DFT results

- Hf2TiSe2Te4, neutral Te vacancy (next to 1 Hf and 2 Ti) in a sheet, 27-atom cell: r2SCAN+SOC electron work function 4.75 eV
- Ti2TaSn [P4/mmm], (110)-oriented surface, 9.6 Å film: mBEEF electron work function 4.55 eV
- Pt2B, (010) slab, about 8 Å thick, with Ni for the outermost Pt: r²SCAN electron work function 4.65 eV
- WAl, (001) film, about 12 Å thick ({100} on the underlying cubic axes), with Pt for the outermost Al: r²SCAN electron work function 5.07 eV
- ThPd2Ge2, (100) film, about 8 Å thick: SG4 electron work function 4.08 eV
- SrNi2Ga2 [I4/mmm], (101) surface, 11.5 Å film: r2SCAN+rVV10 electron work function 4.26 eV
- InSb [P4_2/mnm], (110)-oriented surface, 8.4 Å film: r²SCAN electron work function 4.83 eV; vs measured: InSb (F-43m): work function = 4.75 eV (single crystal, (110) face, n-type)
- TiZnGa [P-6m2], (11-20)-oriented surface, 4.2 Å film: r²SCAN electron work function 4.73 eV
- TaW4S8Se2 [Cm], freestanding sheet, 1 layer: HSE06+D3(BJ) electron work function 5.84 eV
- ScCu3Ga2 [P6_3/mmc], (10-10)-oriented surface, 10.7 Å film: SOGGA electron work function 4.52 eV
- Ag5Cu4 [I4/mmm], (101)-oriented surface, 11.3 Å film: BEEF-vdW electron work function 4.43 eV
- Au5In2Sb2 [P-3m1], (11-20)-oriented surface, 8.2 Å film: HSE06 (remark: doubtful: the cells may differ in a second way, such as a distortion that only some of them made, so their differences needn't come from the stated change) electron work function 4.28 eV